Computed values

Ge(110):H (1 H per top Ge), etch step (*Ge)(*GeH)2Ge• + BCl3(g) → (*Ge)(*GeH)2GeCl + BCl2(g) (the dangling bond taking Cl from BCl3), lateral cell size: 1.36 nm² | transition-state theory on RPBE//r2SCAN+rVV10 (remark: r2SCAN+rVV10 missed its lab check on barriers; semilocal DFT tends to lower or remove radicals' barriers) | log10(r/s⁻¹) for barrier crossing per vacant site from the gas at 1 Torr and 25 °C: -26.8 | log10(r/s⁻¹) for barrier crossing per vacant site from the gas at 1 Torr and 250 °C: -14.3 | log10(r/s⁻¹) for barrier crossing per vacant site from the gas at 1 Torr and 600 °C: -7.4
(2×1)-reconstructed Si0.5Ge0.5(100) surface with each dimer atom terminated by one hydrogen atom, etch step (*Ge)(*Si)Ge(OH)2 + H2O(g) → (*Ge)Ge(OH)3 + *SiH (H2O breaking the Ge-Si back bond; once the site has reacted with 1 H2O), reacting Ge with initial Ge–O 1.79, 1.80 Å, Ge–Si 2.40 Å and Ge–Ge 2.44 Å, 2.40 Å bond cleaved, 1.22 nm² supercell | transition-state theory on r2SCAN+rVV10 (remark: this method missed its lab check on barriers; one random arrangement of the alloy) | log10(r/s⁻¹) for barrier crossing per vacant site from the gas at 1 Torr and 25 °C: -19.1 | log10(r/s⁻¹) for barrier crossing per vacant site from the gas at 1 Torr and 250 °C: -10.1 | log10(r/s⁻¹) for barrier crossing per vacant site from the gas at 1 Torr and 600 °C: -5.2 | log10 k (k in s⁻¹, reaction from the adsorbed state, 25 °C): -16.3 | log10 k (k in s⁻¹, reaction from the adsorbed state, 250 °C): -4.1 | log10 k (k in s⁻¹, reaction from the adsorbed state, 600 °C): 2.3
(101) face of α-cristobalite (SiO2) bearing 4.9 single silanols (≡Si–OH) per square nanometre, reaction Zn-O-H* + TiCl4 → Zn-O-TiCl3* + HCl (next cycle's ligand exchange; following O-H* + ZnMe2 → O-ZnMe* + CH4 and then O-ZnMe* + H2O → O-Zn(OH)* + CH4; the grafted Zn is bonded to one O and one OH of the surface), computational cell spanning 1.63 nm^2 | transition-state theory on rev-vdW-DF2//r2SCAN+rVV10 (remark: r2SCAN+rVV10 missed its lab check on barriers; other bonds change too; the products lie above the transition state) | log10(r/s⁻¹) per free site from the gas at 1 Torr and 300 °C: 4.4 | log10(r/s⁻¹) per free site from the gas at 1 Torr and 400 °C: 3.9
β-Si3N4(0001) with 6.0 NH2 and 6.0 NH per nm², etch step (*N)2(*NH)SiF + HF(g) → (*N)(*NH)SiF2 + *NH (HF breaking the Si-N back bond (to *N)), 1.50 nm² cell | transition-state theory on HSE06-D3(BJ)//r2SCAN+rVV10 (remark: r2SCAN+rVV10 missed its lab check on barriers) | log10(rate/s⁻¹) per free site, from the gas at 1 Torr and 250 °C: -5.5 | log10(rate/s⁻¹) per free site, from the gas at 1 Torr and 600 °C: -2.5 | log10 of the surface reaction rate constant in s⁻¹ at 25 °C, from the adsorbed state: -12.6 | log10 of the surface reaction rate constant in s⁻¹ at 250 °C, from the adsorbed state: -2.0 | log10 of the surface reaction rate constant in s⁻¹ at 600 °C, from the adsorbed state: 3.6
Si(110):H (1 H per top Si), etch step (*Si)(*SiH)2Si(OH) + HF(g) → (*SiH)2SiF(OH) + *SiH (HF breaking the Si-Si back bond), lateral cell size: 1.25 nm² | transition-state theory on HSE06-D3(BJ)//r2SCAN+rVV10 with a ωB97M-V cluster correction (remark: r2SCAN+rVV10 missed its lab check on barriers) | log10(r/s⁻¹) for barrier crossing per vacant site from the gas at 1 Torr and 25 °C: -24.9 | log10(r/s⁻¹) for barrier crossing per vacant site from the gas at 1 Torr and 250 °C: -12.8 | log10(r/s⁻¹) for barrier crossing per vacant site from the gas at 1 Torr and 600 °C: -6.2 | log10 k (k in s⁻¹, reaction from the adsorbed state, 25 °C): -21.7 | log10 k (k in s⁻¹, reaction from the adsorbed state, 250 °C): -7.0 | log10 k (k in s⁻¹, reaction from the adsorbed state, 600 °C): 0.9
clean GaSb(110) surface, reaction Si2H6(g) → SiH3* + SiH3* (dissociative adsorption; SiH3 goes to the Sb atom and SiH3 to the Ga atom) at two bonded surface atoms (bare Ga and bare Sb), 1.58 nm² simulation cell | transition-state theory on rev-vdW-DF2//r2SCAN+rVV10 (remark: r2SCAN+rVV10 missed its lab check on barriers) | log10(rate/s⁻¹) per free site from the gas at 1 Torr, 400 °C: -6.2 | log10(rate/s⁻¹) per free site from the gas at 1 Torr, 550 °C: -4.7 | log10(rate/s⁻¹) per free site from the gas at 1 Torr, 700 °C: -3.6 | log10 of the surface reaction rate constant in s⁻¹, starting from the adsorbed state, at 400 °C: 1.3 | log10 of the surface reaction rate constant in s⁻¹, starting from the adsorbed state, at 550 °C: 3.3 | log10 of the surface reaction rate constant in s⁻¹, starting from the adsorbed state, at 700 °C: 4.7
β-ZrF4(100) + 1 ZrF4 unit, ligand transfer F* + HBr → Br* + HF, which hands Br to the added Zr atom (originally bonded to 6 F), in-plane supercell area: 1.54 nm2 | transition-state theory on HSE06-D3(BJ)//r2SCAN+rVV10 (remark: r2SCAN+rVV10 missed its lab check on barriers; the products lie above the transition state) | log10(rate/s⁻¹) per free site, from the gas at 1 Torr and 150 °C: 2.8 | log10(rate/s⁻¹) per free site, from the gas at 1 Torr and 250 °C: 2.7 | log10(rate/s⁻¹) per free site, from the gas at 1 Torr and 350 °C: 2.6 | log10 of the surface reaction rate constant in s⁻¹ at 150 °C, from the adsorbed state: 8.1 | log10 of the surface reaction rate constant in s⁻¹ at 250 °C, from the adsorbed state: 9.0 | log10 of the surface reaction rate constant in s⁻¹ at 350 °C, from the adsorbed state: 9.6
amorphous HfF4, ligand transfer F* + AlH(CH3)2 → H* + AlF(CH3)2, which hands H to a top Hf atom (originally bonded to 6 F), in-plane supercell area: 1.39 nm2 | transition-state theory on RPBE//r2SCAN+rVV10 (remark: r2SCAN+rVV10 missed its lab check on barriers; a lower path may exist; one site of one small amorphous model; the barrier may be largely the molecule's release from another site; the products lie above the transition state) | log10(rate/s⁻¹) per free site, from the gas at 1 Torr and 350 °C: -2.0 | log10 of the surface reaction rate constant in s⁻¹ at 150 °C, from the adsorbed state: -1.7 | log10 of the surface reaction rate constant in s⁻¹ at 250 °C, from the adsorbed state: 1.0 | log10 of the surface reaction rate constant in s⁻¹ at 350 °C, from the adsorbed state: 2.8
GaAs(110) surface, no adsorbates or surface termination groups, reaction H2 → H* + H* (dissociative adsorption), 1.35 nm² simulation cell | transition-state theory on HSE06-D3(BJ)//r2SCAN+rVV10 (remark: r2SCAN+rVV10 missed its lab check on barriers) | log10(rate/s⁻¹) per free site from the gas at 1 Torr, 100 °C: -12.5 | log10(rate/s⁻¹) per free site from the gas at 1 Torr, 200 °C: -9.0 | log10(rate/s⁻¹) per free site from the gas at 1 Torr, 300 °C: -6.8 | log10(rate/s⁻¹) per free site from the gas at 1 Torr, 400 °C: -5.2
H-covered AlN(000-1), reaction SiH2Cl2(g) + H* → SiH2Cl* + HCl(g) (exchange with a surface group; the molecule's Cl atom bonds to the surface group's H atom, and the rest of the molecule stays on the surface) at a surface N atom, H on three top atoms in four, 1.00 nm² cell | transition-state theory on r2SCAN+rVV10 (remark: not checked against measurements; a higher saddle may lie on the way) | log10(r/s⁻¹) per free site from the gas at 1 Torr and 1100 °C: -4.1 | log10(r/s⁻¹) per free site from the gas at 1 Torr and 1350 °C: -3.1 | log10(r/s⁻¹) per free site from the gas at 1 Torr and 1600 °C: -2.4 | base-10 logarithm of the forward reaction rate constant (s⁻¹) from the adsorbed complex at 1100 °C: 2.5 | base-10 logarithm of the forward reaction rate constant (s⁻¹) from the adsorbed complex at 1350 °C: 4.2 | base-10 logarithm of the forward reaction rate constant (s⁻¹) from the adsorbed complex at 1600 °C: 5.5
hydroxylated wurtzite ZnO(0001), with 5.6 bridging OH per nm², reaction O-SnCl3* + H2O → O-SnCl2(OH)* + HCl (co-reactant's ligand exchange; following O-H* + SnCl4 → O-SnCl3* + HCl; the grafted Sn is bonded to one O and one OH of the surface), 1.08 nm² cell | transition-state theory on RPBE//r2SCAN+rVV10 (remark: r2SCAN+rVV10 missed its lab check on barriers; a higher saddle may lie on the way; the barrier may be largely the molecule's release from another site; the polar slab has an unscreened field; the products lie above the transition state; the saddle may be that of another motion) | log10(rate/s⁻¹) per free site from the gas at 1 Torr, 300 °C: -0.2 | log10(rate/s⁻¹) per free site from the gas at 1 Torr, 400 °C: 0.2 | log10 of the surface reaction rate constant in s⁻¹, starting from the adsorbed state, at 100 °C: 0.4 | log10 of the surface reaction rate constant in s⁻¹, starting from the adsorbed state, at 200 °C: 3.3 | log10 of the surface reaction rate constant in s⁻¹, starting from the adsorbed state, at 300 °C: 5.2 | log10 of the surface reaction rate constant in s⁻¹, starting from the adsorbed state, at 400 °C: 6.5
fluorinated monoclinic HfO2(-111), with 18.3 F per nm², ligand transfer F* + B(OCH3)3 → OCH3* + BF(OCH3)2, which hands OCH3 to a top Hf atom (originally bonded to 5 F and 3 O), 1.31 nm² cell | transition-state theory on HSE06-D3(BJ)//r2SCAN+rVV10 (remark: r2SCAN+rVV10 missed its lab check on barriers; a higher saddle may lie on the way; the barrier may be largely the molecule's release from another site; the starting site has a lower form; the surface is metastable, as it has a lower form) | log10(rate/s⁻¹) per free site, from the gas at 1 Torr and 150 °C: -1.7 | log10(rate/s⁻¹) per free site, from the gas at 1 Torr and 250 °C: -1.5 | log10(rate/s⁻¹) per free site, from the gas at 1 Torr and 350 °C: -1.3 | log10 of the surface reaction rate constant in s⁻¹ at 150 °C, from the adsorbed state: 3.0 | log10 of the surface reaction rate constant in s⁻¹ at 250 °C, from the adsorbed state: 5.0 | log10 of the surface reaction rate constant in s⁻¹ at 350 °C, from the adsorbed state: 6.4